Computed values

compound  symmetry  functional  remark  largest atomic moment [μB]  magnetisation [T]
AgCO3  C2/c, #15  r²SCAN  the magnetic order is undecided  0.41  0.00